DFT results

We ran optB88-vdW//rev-vdW-DF2 on CH3C adsorbate on NiSi2(111), Si-terminated (remark: the same calculation in rev-vdW-DF2 missed its lab check) and found that its E_form using CH4 gas and H2 gas as references is 2.45 eV.

When Si(CH3)(CHCH2)* on Al-terminated θ-CuAl2(001) is calculated with RPBE//rev-vdW-DF2 (remark: the same calculation in rev-vdW-DF2 missed its lab check), the ΔE_form with CH4, SiH4 and H2 gases as the energy reference is 2.38 eV.

When interstitial O in a non-crystalline In-Ga-Zn mixed oxide (In:Ga:Zn = 3:1:1 by moles of metal) (at a site where it rests at charge 0 as a peroxide ion, with O bonded to Zn at 2.01 Å, Zn at 2.01 Å, Zn at 2.09 Å, and O bonded to Zn at 1.95 Å, In at 2.42 Å, Zn at 2.46 Å, Fermi level at the conduction band minimum, against ½O2) is calculated with DD-PBE0 (remark: a learned potential made the glass; not checked against measurements, and a related check on crystals missed; one site in one model), the ΔE_f (charge 0) is 1.04 eV and the ΔE_f (charge -2) is -1.16 eV.

When SiHN(C(CH3)(NCH(CH3)2))(CH(CH3)2) adsorbed on Ni-terminated δ-Ni2Si(100) (axes b < a < c) is calculated with r2SCAN+rVV10//rev-vdW-DF2 (remark: the same calculation in rev-vdW-DF2 missed its lab check), the E_f (vs. CH4(g), NH3(g), SiH4(g), H2(g)) is 4.36 eV.

When cyclo[C(CH2CH3)CH2CH2CH2CH2CH2] adsorbed on Ru(10-15) is calculated with rev-vdW-DF2 (remark: this method missed its lab check), the E_form using CH4 gas and H2 gas as references is 4.26 eV.

We ran HSE06 hybrid DFT on molecular O2 at an interstitial site in a-Ga2O3 (void-adjacent site where it sits as triplet O2 in charge state 0, neither O bonded to a metal, E_F at the CBM, relative to O2 gas) (remark: a learned potential made the glass; not checked against measurements, and a related check on crystals missed; without dispersion; one site in one model) and found that its ΔE_f (charge 0) is 0.61 eV, its ΔE_f (charge -1) is -0.47 eV and its ΔE_f (charge -2) is -1.22 eV.

When Al(CH3CH(CH2)CH3)F/RhAl(110) (Al/Rh termination) is calculated with r2SCAN+rVV10//rev-vdW-DF2 (remark: the same calculation in rev-vdW-DF2 missed its lab check), the formation energy referenced to solid Al and gas-phase CH4, HF and H2 is -0.53 eV.

When CH2N adsorbed on the Si-terminated (10-11) surface of hexagonal MoSi2 is calculated with rev-vdW-DF2 (remark: this method missed its lab check), the ΔE_form with CH4, NH3 and H2 gases as the energy reference is 0.85 eV.

We ran optB88-vdW//rev-vdW-DF2 on SiH2OC(CH3)(CHC(CH3)(O)) adsorbed on Si-terminated MnP-type RhSi(011) (axes b < a < c) (remark: the same calculation in rev-vdW-DF2 missed its lab check) and found that its E_f (vs. CH4(g), H2O(g), SiH4(g), H2(g)) is 1.84 eV.

We ran HSE06 hybrid DFT on an interstitially incorporated O2 molecule in amorphous indium-gallium oxide (In:Ga molar ratio of 1:2) (void-adjacent site where it sits as triplet O2 in charge state 0, neither O bonded to a metal, E_F at the CBM, relative to O2 gas) (remark: a learned potential made the glass; not checked against measurements, and a related check on crystals missed; without dispersion; one site in one model) and found that its ΔE_f (charge 0) is 1.30 eV.

We ran rev-vdW-DF2 on CHCHCH adsorbed on Si-terminated PtSi(011) (axes b < a < c) (remark: this method missed its lab check) and found that its E_form using CH4 gas and H2 gas as references is 2.91 eV.

When Ta((CH3)3CNH)(NH) adsorbed on N-terminated ε-TaN(10-11) is calculated with RPBE//rev-vdW-DF2 (remark: the same calculation in rev-vdW-DF2 missed its lab check), the formation energy referenced to solid Ta and gas-phase CH4, NH3 and H2 is 2.10 eV.

When interstitial oxygen near the interface between amorphous Al2O3 and the underlying amorphous InGa3Zn2O8 (within amorphous InGa3Zn2O8, 1.6 Å off interface 2, attached to 1 O in charge state q = +2, to 2 Ga and 1 Zn in charge state q = -2, electron chemical potential at the VBM of a-InGa3Zn2O8, O2 molecules as reference) is calculated with HISS (remark: one site in one model; includes a wider rearrangement of the stack; not checked against measurements), the ΔE_f, charge state -1 is 3.53 eV and the ΔE_f, charge state -2 is 5.22 eV.

When Al(CH3O)Cl adsorbate on Al3Ta(110), Al-terminated is calculated with r2SCAN+rVV10//rev-vdW-DF2 (remark: the same calculation in rev-vdW-DF2 missed its lab check), the formation energy relative to Al(s), CH4(g), H2O(g), HCl(g) and H2(g) is -2.33 eV.

When Ru(CO)3 on the Ru/Si-terminated CsCl-type RuSi(110) surface is calculated with RPBE//rev-vdW-DF2 (remark: the same calculation in rev-vdW-DF2 missed its lab check), the formation energy referenced to solid Ru and gas-phase CH4, H2O and H2 is 5.28 eV.

We ran r2SCAN+rVV10//rev-vdW-DF2 on cyclo[CH(O)CH2CH2CHCHCH2CH2CH] adsorbed on Rh(111) (remark: the same calculation in rev-vdW-DF2 missed its lab check; the slab's lower magnetic state isn't used) and found that its ΔE_form with H2O, CH4 and H2 gases as the energy reference is 7.46 eV.

We ran rev-vdW-DF2 on CH3C(O)CHC(O)CHO_ads on copper (111) (remark: this method missed its lab check) and found that its ΔE_form with CH4, H2O and H2 gases as the energy reference is 6.81 eV.

When F on O's site in amorphous In-Ga-Zn oxide (In:Ga:Zn = 2:1:2) (at an O site originally bonded to Ga at 1.80 Å, Zn at 1.96 Å, In at 2.10 Å, Fermi level at the conduction band minimum, against ½F2 and ½O2) is calculated with HSE06 hybrid DFT (remark: a learned potential made the glass; not checked against measurements; one site in one model), the ΔE_f (charge +1) is -0.49 eV.

We ran rev-vdW-DF2 on Ir(cyclo[CCHCHCHCH])(cod) adsorbed on Ir(111) (cod: 1,5-cyclooctadiene) (remark: this method missed its lab check) and found that its energy of formation from Ir(s), CH4(g) and H2(g) is 10.80 eV.

When AlH(CH3)2F adsorbate on Al-terminated γ-TiAl (110) is calculated with rev-vdW-DF2 (remark: this method missed its lab check; some starts fell apart, so it may be short-lived), the formation energy referenced to solid Al and gas-phase CH4, HF and H2 is -1.53 eV.

When Ni(CH3N(CH3)CH2C(CH3)O) adsorbed on Ni/Si-terminated NiSi(010) (axes b < a < c) is calculated with r2SCAN+rVV10//rev-vdW-DF2 (remark: the same calculation in rev-vdW-DF2 missed its lab check), the formation energy relative to Ni(s), CH4(g), H2O(g), NH3(g) and H2(g) is 2.52 eV.

We ran optB88-vdW//rev-vdW-DF2 on CoCl adsorbed on the Si-precovered (15.4 nm⁻²), Co/Si-terminated (100) surface of CoSi (simulation cell of 1.17 nm² in the surface plane) (remark: the same calculation in rev-vdW-DF2 missed its lab check on clean surfaces) and found that its energy of formation from Co(s), HCl(g) and H2(g) is -1.33 eV and its ΔΔE_ads vs. clean surface (positive = weaker binding) is -0.41 eV.

We ran HSE06 hybrid DFT on N on O's site in amorphous In-Zn oxide (In:Zn = 1:1) (at an O site originally bonded to Zn at 1.87 Å, Zn at 1.95 Å, In at 2.03 Å, Fermi level at the conduction band minimum, against ½N2 and ½O2) (remark: a learned potential made the glass; not checked against measurements, and a related check on crystals missed; one site in one model) and found that its ΔE_f (charge +1) is 4.95 eV and its ΔE_f (charge -1) is 4.14 eV.

When CH2CHCH2_ads on molybdenum (110) is calculated with optB88-vdW//rev-vdW-DF2 (remark: the same calculation in rev-vdW-DF2 missed its lab check), the E_form using CH4 gas and H2 gas as references is 1.24 eV.

When a-InGaZnO4 (cooled at 270 K/ps) with interstitial F (fluoride site at q = -1, bond lengths F–Zn 2.02 and 2.16 Å, F–In 2.22 Å, E_F at the CBM, relative to ½F2) is calculated with HISS (remark: a learned potential made the glass; not checked against measurements; one site in one model), the ΔE_f (charge -1) is -3.62 eV.

We ran HISS on N on O's site in amorphous In-Zn oxide (In:Zn = 1:5) (at an O site originally bonded to Zn at 1.94 Å, Zn at 1.96 Å, Zn at 1.96 Å, Zn at 2.03 Å, Fermi level at the conduction band minimum, against ½N2 and ½O2) (remark: a learned potential made the glass; not checked against measurements, and a related check on crystals missed; a single hole may be bound too weakly; one site in one model) and found that its ΔE_f (charge 0) is 5.15 eV.

We ran rev-vdW-DF2 on adsorbed Ir(CH2CHCH) on Al/Ir-terminated IrAl(110) (remark: this method missed its lab check) and found that its energy of formation from Ir(s), CH4(g) and H2(g) is 3.58 eV.

We ran r2SCAN+rVV10//rev-vdW-DF2 on adsorbed CH3CH2CH2C on Al/Ni-terminated NiAl(110) (remark: the same calculation in rev-vdW-DF2 missed its lab check) and found that its E_form using CH4 gas and H2 gas as references is 3.51 eV.

We ran RPBE//rev-vdW-DF2 on SiH2N(CH3)2 adsorbed on Si-terminated ZrSi2(021) (axes c < a < b) (remark: the same calculation in rev-vdW-DF2 missed its lab check) and found that its E_f (vs. CH4(g), NH3(g), SiH4(g), H2(g)) is 1.59 eV.

We ran RPBE//rev-vdW-DF2 on Co(EtCp) adsorbed on Si-terminated CoSi2(111) precovered with 16.1 Si per nm² (simulation cell of 1.49 nm² in the surface plane) (remark: the same calculation in rev-vdW-DF2 missed its lab check on clean surfaces) and found that its energy of formation from Co(s), CH4(g) and H2(g) is 7.30 eV.

We ran optB88-vdW//rev-vdW-DF2 on adsorbed CH2NC(CH3)NCH on Al/Co-terminated CoAl(110) (remark: the same calculation in rev-vdW-DF2 missed its lab check) and found that its ΔE_form with CH4, NH3 and H2 gases as the energy reference is 4.05 eV.

When interstitial F in a non-crystalline In-Ga-Zn mixed oxide (In:Ga:Zn = 3:2:1 by moles of metal) (site where it relaxes to a fluoride ion in charge state -1, F coordinated to two In atoms at 2.18 and 2.38 Å, E_F at the CBM, relative to ½F2) is calculated with HSE06 (relaxed in HSE06) (remark: a learned potential made the glass; not checked against measurements; one site in one model), the ΔE_f (charge -1) is -2.85 eV.